DFT results

K2MnBr4 (space group I4/mmm) | DFT-PBEsol (remark: not the ground state) | V/N 32 Å³/atom
Ni9AlSn2 (space group P4/mmm) | DFT-PBEsol | V/N 12 Å³/atom